Simulation summary

Calculations on monoclinic In5P3AsSb (space group Cm, no. 8) ((001) biaxial strain, ε_∥ = +2.25%, ε_⊥ = 0) with r2SCAN yield a lowest zone-centre optic mode frequency (negative when imaginary) of 46.61 cm^-1.
Calculations on tetragonal CsRb2ReO4 (space group I-4, no. 82) ((001) plane strained biaxially by +0.8%) with PBEsol yield a lowest zone-centre optic mode frequency (negative when imaginary) of 52.38 cm^-1, a mean high-frequency relative permittivity of 3.318, a long-wavelength refractive index n_∞ averaged over polarisation directions of 1.822 and a linear birefringence (e-ray index minus o-ray index) of -0.042.
With PBEsol, we obtain for Lu3Y2GaN6 (space group P-6m2) (on the lattice of Sc3Y2GaN6) a lowest zone-centre optic mode frequency (negative when imaginary) of 71.48 cm^-1.
Calculations on tetragonal CoNi2 (space group I4/mmm, no. 139) ((001) plane strained biaxially by +0.5%) with SevenNet-0 (machine-learned potential) yield a lowest zone-centre optic mode frequency (negative when imaginary) of 165.0 cm^-1.
With r2SCAN, we obtain for SnZn3TeSe3 (space group Pm) a lowest zone-centre optic mode frequency (negative when imaginary) of 45.07 cm^-1.
With r2SCAN, we obtain for tetragonal NiSi (space group P4/nmm, no. 129) (using the PdSi cell parameters) a lowest zone-centre optic mode frequency (negative when imaginary) of 111.2 cm^-1.
Calculations on tetragonal MgSc2Pd3 (space group P4/mmm, no. 123) (under uniaxial strain of +1.2% in the [110] direction) with PET-OMat-S (machine-learned potential) yield a lowest zone-centre optic mode frequency (negative when imaginary) of 76.45 cm^-1.
With r2SCAN, we obtain for monoclinic Ca2SnF8 (space group C2/m, no. 12) a lowest zone-centre optic mode frequency (negative when imaginary) of 108.8 cm^-1.